How well do first-principles methods describe Co21Ge2B6 (Fm-3m)?

Net moment
- calculated, PBEsol: 0.649 μB/atom
- calculated, r²SCAN: 0.855 μB/atom
- calculated, PBE: 0.683 μB/atom
- experiment: 0.406 μB (saturation moment per atom, tau (Cr23C6 type), per Co atom, extrapolated to 0 K and infinite field)

Lattice constant a
- calculated, PBE: 10.44 Å
- calculated, PBEsol: 10.3 Å
- experiment: 10.499 Å (Cr23C6 type (tau))